First-principles data

According to HSE06 ΔSCF on r2SCAN geometries, an O atom (neighbours Zn at 1.88 Å (which has 4 O), Zn at 1.93 Å (4 O), In at 2.01 Å (5 O); 2.99 Å from the defect) at an O vacancy holding one H (charge +1; as H on metal; the missing O was bonded to 2 In and 2 Zn; nearest metals In at 2.2 Å, Zn at 2.3 Å, Zn at 3.2 Å, In at 3.3 Å and Ga at 3.5 Å) in amorphous InGaZnO4 of low density (5.24 g/cm³) (remark: not checked against measurements; a learned potential made the glass; includes a lasting rearrangement of the glass; without the cell's charged background, about 0.2 eV higher per unit of positive charge) has an O 1s binding energy relative to the average for oxygen in the defect-free film of -0.66 eV.